With r2SCAN ΔSCF on r2SCAN+rVV10 geometries, we obtain for a surface Hf atom (bonded to 4 F and 4 O; 2.2 Å below the adsorbate-free surface's top heavy atom) beside intact adsorbed trisilylamine on fluorinated m-HfO2(-111) slab with 18.3 F atoms per nm² of surface (coverage 0.76 per nm²) (remark: its lab check passed, but had no case like this; the surface is metastable, as it has a lower form; its calibration, in a metal, may not carry over; a bond of the surface opens; less sure for a transition metal in a compound) a Hf 4f7/2 BE (vs. E_vac of the adsorbate-free surface, one-point calibration to experiment) of 24.80 eV.